Calculated properties

formula  symmetry  functional  remark  K/μ  longitudinal sound velocity [km s⁻¹]  shear wave velocity [km s⁻¹]  Debye sound velocity v_D [km s⁻¹]  Debye temperature T_D [K]  minimum lattice thermal conductivity κ_min [W/mK]
LaCoC2  Amm2  r²SCAN  metallic, and in good metals electrons carry most of the heat  1.95  6.22  3.43  3.82  477  1.3
Ca2MgAu3Ga4  P-4m2  r²SCAN  metallic, and in good metals electrons carry most of the heat  3.53  3.60  1.63  1.84  201  0.51
LaRu2GeC  Cmcm  r²SCAN  metallic, and in good metals electrons carry most of the heat  2.48  5.45  2.79  3.13  365  0.94
Zr2Ni2AlSb  I-42d  r²SCAN  -  1.63  5.94  3.45  3.83  434  1.0
Sc2AgGa2  P4/mbm  r²SCAN  metallic, and in good metals electrons carry most of the heat  1.62  5.25  3.06  3.39  379  0.89
Cs3PdH5  P4/mbm  r²SCAN  -  2.44  2.29  1.18  1.32  138  0.32
BaNi3As3  Pm-3n  r²SCAN  metallic, and in good metals electrons carry most of the heat  16.0  3.91  0.94  1.07  119  0.44
Y6As2Te3Se  C2/m  r2SCAN+rVV10  metallic, and in good metals electrons carry most of the heat  1.64  4.76  2.76  3.06  306  0.64
TiNbCo  Cmcm  r²SCAN  metallic, and in good metals electrons carry most of the heat  2.21  6.02  3.20  3.57  429  1.1
SmBi2O4I  P4/mmm  r²SCAN  -  1.79  3.85  2.18  2.42  271  0.64
SrCaAg2Bi2  P3m1  r2SCAN+rVV10  -  1.73  3.28  1.88  2.08  206  0.43
Sc3MnPd12  P4/mmm  r²SCAN  metallic, and in good metals electrons carry most of the heat  2.80  4.89  2.40  2.70  322  0.87
BaMg3Ag  P2_1/m  r²SCAN  metallic, and in good metals electrons carry most of the heat  3.02  3.40  1.63  1.83  180  0.40
VS3O9  Cc  r2SCAN+U  -  2.64  4.23  2.12  2.38  295  0.82
Ca13Ir2  P-1  r²SCAN  metallic, and in good metals electrons carry most of the heat  1.61  3.60  2.10  2.33  206  0.38
Zr5PdSb3  P6_3/mcm  r²SCAN  metallic, and in good metals electrons carry most of the heat  2.02  5.07  2.77  3.09  332  0.77